First-principles data

Al2B3N5 in I-4m2, P = 2 GPa / LDA / volume 7.3 Å³ per atom
MgCdZnSe3 in P3m1 / MACE-MPA-0 (machine-learned potential) (remark: without LO-TO splitting) / top optical phonon 289 cm⁻¹
PdCu4Sn in F-43m / r²SCAN / lowest optical phonon at the zone centre (negative if imaginary) 66.20 cm⁻¹
Rb2NaAgTiSe4 in C222 / DD-r²SCANH / calculated smallest direct gap 3.190 eV
Zn3Se2Te in I-4m2 / vdW-DF-C09 / mean electron mass 0.08 electron masses
BaAg3Pb in I4mm / LDA / density of states within about 0.2 eV of the Fermi level 0.472 states/eV per atom
MgHg4STe4 in I-4m2, at 1.5 GPa / PET-OMat-S (machine-learned potential) (remark: without LO-TO splitting) / top optical phonon 270 cm⁻¹
SrAl2S2Se2 in Cccm / rMGGAC / mean electron mass 0.74 electron masses